First-principles data

Q: What does r²SCAN+U give for Ag<sub>2</sub>Ni<sub>2</sub>AsO<sub>6</sub> (No. 12)?
A: The computed bandgap energy is 0.0 eV.